First-principles data

## BiCs$_2$LaSe$_4$ (P2/m)
r2SCAN+D4 results
hole effective mass m$_h$* harmonically averaged over directions: 0.580 m_e

## Ca2MgSe3 (Immm)
DFT (PBEsol) results
hole effective mass m$_h$* harmonically averaged over directions: 0.375 m_e
polycrystalline shear modulus in the Voigt-Reuss-Hill approximation: 35.10 GPa
E$_{VRH}$: 86.91 GPa
median photon energy hν for optical transitions: 5.452 eV
VRH Poisson's ratio: 0.238

## As$_4$Au$_4$GeSn$_3$ (P1)
hybrid DFT (HSE06) results
hole effective mass m$_h$* harmonically averaged over directions: 0.204 m_e
enthalpy of mixing ΔH$_{mix}$ from the C2 end members AuSnAs and AuGeAs: 7.126 meV/atom

## AsBaIrO$_6$ (P312)
DFT (r2SCAN) results
hole effective mass m$_h$* harmonically averaged over directions: 1.719 m_e
maximum spin magnetic moment on a single atom: 0.953 μB

## As$_8$Ca$_5$ (C2/m)
DFT (r2SCAN) results
hole effective mass m$_h$* harmonically averaged over directions: 0.300 m_e
ω$_{max}$(Γ) of the simulation cell: 266.4 1/cm

## NaLi2Sb (Amm2)
WC results
remark: doubtful
hole effective mass m$_h$* harmonically averaged over directions: 0.462 m_e

## BaCaBiTaO6 (Cm)
DFT (r2SCAN) results
hole effective mass m$_h$* harmonically averaged over directions: 0.617 m_e

## AlLi$_2$S$_3$SeY (Pm)
AM05 results
hole effective mass m$_h$* harmonically averaged over directions: 0.465 m_e

## Li2SiN2 (I4/mmm)
AM05 results
hole effective mass m$_h$* harmonically averaged over directions: 1.352 m_e
c$_{11}$: 52.50 GPa
c$_{12}$: 22.94 GPa
c$_{13}$: 36.57 GPa
c$_{33}$: 135.9 GPa

## Cd2In2O5 (R3m)
SCAN+rVV10 results
hole effective mass m$_h$* harmonically averaged over directions: 1.938 m_e

## BaLu$_2$Se$_6$Sr (Cm)
DFT (r2SCAN) results
hole effective mass m$_h$* harmonically averaged over directions: 0.759 m_e

## BaCl$_4$F$_2$Si (I4/mmm)
DFT (PBEsol) results
remark: doubtful
hole effective mass m$_h$* harmonically averaged over directions: 2.625 m_e

## Co$_4$P$_4$SSe$_3$ (R3)
hybrid DFT (HSE06) results
remark: doubtful
hole effective mass m$_h$* harmonically averaged over directions: 0.316 m_e

## AlB$_4$N$_5$ (Imm2)
TPSS results
remark: doubtful
hole effective mass m$_h$* harmonically averaged over directions: 0.774 m_e

## Ge$_3$Pt$_4$SiTi$_4$ (Amm2)
DFT (PBEsol) results
hole effective mass m$_h$* harmonically averaged over directions: 0.671 m_e
polycrystalline shear modulus in the Voigt-Reuss-Hill approximation: 66.51 GPa
E$_{VRH}$: 176.5 GPa
VRH Poisson's ratio: 0.327
longitudinal wave speed c$_L$ in a polycrystal: 5.128 km/s

## Sr2SiO4 (I4/mmm)
AM05 results
hole effective mass m$_h$* harmonically averaged over directions: 1.149 m_e
polycrystalline shear modulus in the Voigt-Reuss-Hill approximation: 82.76 GPa
E$_{VRH}$: 205.7 GPa
c$_{11}$: 222.8 GPa
c$_{12}$: 89.69 GPa